## SrThP2O8 [No. 5]
r²SCAN results
mean atomic volume: 13.8 Å3/atom

## Ru5VHf2B2 [No. 127]
r²SCAN results
mean atomic volume: 13.1 Å3/atom

## Gd3Ni13B2 [P6/mmm]
r²SCAN results
5d orbital population per Gd atom (occupied states): 2.4
EF-referenced center of mass of the occupied Gd 5d partial DOS: -2.99 eV
4f orbital population per Gd atom (occupied states): 7.1
EF-referenced center of mass of the occupied Gd 4f partial DOS: -4.77 eV
3d orbital population per Ni atom (occupied states): 8.8
EF-referenced center of mass of the occupied Ni 3d partial DOS: -2.08 eV

## AlRhCoMg [No. 216]
r²SCAN results
formation energy: -0.50 eV/atom

## Al2Ir2MnCrTi2 [No. 115]
r²SCAN results
EFG tensor eigenvalue Vzz for Ti: -1.87 ×10²¹ V/m²
EFG asymmetry parameter η at the Ti site: 0.92
modulus of the titanium nuclear quadrupole coupling e²Qq/h: 11.1 MHz
highest zero-field quadrupole resonance frequency of the Ti nuclei: 2.17 MHz
EFG tensor eigenvalue Vzz for Cr: 1.63 ×10²¹ V/m²
EFG asymmetry parameter η at the Cr site: 0.07

## Nb4BC2 [No. 63]
r²SCAN results
electronic DOS at the Fermi energy: 0.34 per eV per atom

## BiGaSr2As [No. 11]
r2SCAN+rVV10 results
formation energy: -0.91 eV/atom

## Al7Ga4Mg3 [No. 12]
r²SCAN results
volume-specific absorption cross-section σ_abs/V of a small sphere in H₂O (400–700 nm): 5.7 μm²/μm³
volume-specific absorption cross-section σ_abs/V of a small sphere in H₂O (700–1350 nm): 2.4 μm²/μm³

## Cu2CrSe4 [I-42m]
r2SCAN+rVV10 results
computed VBM–CBM gap: 0.22 eV

## HgSrO2 [No. 166]
r²SCAN results
computed minimum direct band gap: 3.30 eV
computed band gap with SOC: 2.82 eV

## Pt9Pd2Cr [No. 123]
r²SCAN results
electronic DOS at the Fermi energy: 1.53 per eV per atom

## RhNiSr2O6 [No. 87]
HSE06 results
maximum absolute site-projected moment within Ni spheres: 1.68 Bohr magnetons
maximum absolute site-projected moment within Rh spheres: 1.33 Bohr magnetons
maximum absolute site-projected moment within O spheres: 0.22 Bohr magnetons